{"formula": "Cu2ZnSnSe3S", "sg": "Cm", "xc": "PET-MAD-S 1.6 (machine-learned potential)", "remark": "without LO-TO splitting", "highest optical phonon frequency at Γ [cm⁻¹]": 294}
{"formula": "NbRu2Cu", "sg": "P4/mmm", "xc": "hybrid DFT (HSE06)", "remark": "without LO-TO splitting", "highest optical phonon frequency at Γ [cm⁻¹]": 247}
{"formula": "Sc2Se", "sg": "P4/nmm", "case": "constrained to the Sc2S lattice", "xc": "DFT (r2SCAN)", "remark": "without LO-TO splitting", "highest optical phonon frequency at Γ [cm⁻¹]": 279}
{"formula": "Mg5ZnO6", "sg": "P-4m2", "xc": "DFT-PBEsol", "remark": "without LO-TO splitting", "highest optical phonon frequency at Γ [cm⁻¹]": 691}
{"formula": "Ir3InAl2", "sg": "P4/mmm", "xc": "hybrid DFT (HSE06)", "remark": "without LO-TO splitting", "highest optical phonon frequency at Γ [cm⁻¹]": 430}
{"formula": "ZrRhPdAu", "sg": "Pmmm", "case": "-0.8% axial strain in the [010] direction", "xc": "DFT-PBEsol", "remark": "without LO-TO splitting", "highest optical phonon frequency at Γ [cm⁻¹]": 200}
{"formula": "MgAu2Zn", "sg": "P4/mmm", "xc": "DFT-PBEsol", "remark": "without LO-TO splitting", "highest optical phonon frequency at Γ [cm⁻¹]": 251}
{"formula": "Hg2MgZn3S6", "sg": "Cm", "case": "applied [001]–[010] shear of +2.25%", "xc": "hybrid DFT (HSE06)", "remark": "without LO-TO splitting", "highest optical phonon frequency at Γ [cm⁻¹]": 357}
{"formula": "WPt3Cu2", "sg": "P4/mmm", "xc": "PET-OMAD-S (machine-learned potential)", "remark": "without LO-TO splitting", "highest optical phonon frequency at Γ [cm⁻¹]": 223}
{"formula": "ScGeSbS4", "sg": "R3m", "xc": "rVV10", "remark": "without LO-TO splitting", "highest optical phonon frequency at Γ [cm⁻¹]": 317}
{"formula": "Cu5In", "sg": "C2/m", "case": "under biaxial strain of -3% in the (001) plane", "xc": "DFT-PBEsol", "remark": "without LO-TO splitting", "highest optical phonon frequency at Γ [cm⁻¹]": 246}
{"formula": "Mg2La2Ag3AuGa2", "sg": "C2", "xc": "SevenNet-0 (machine-learned potential)", "remark": "without LO-TO splitting", "highest optical phonon frequency at Γ [cm⁻¹]": 212}